Calculated properties

4H-SiC, Si_{C}-Ti_{Si} pair, 4H polytype, charge +1, spin 1/2, on the quasi-cubic site of C and the quasi-cubic site of Si, about C3v symmetry, nucleus: Si with 4 C at 1.84 to 1.98 Å and 1 Ti at 2.57 Å, 4.62 Å from the atom with the most spin, mean of 3 alike; hybrid DFT (HSE06) (remark: the isotropic part lacks core polarization); principal ²⁹Si hyperfine value (smallest in size): 0.75 MHz; principal ²⁹Si hyperfine value (middle in size): 1.00 MHz; principal ²⁹Si hyperfine value (largest in size): -9.07 MHz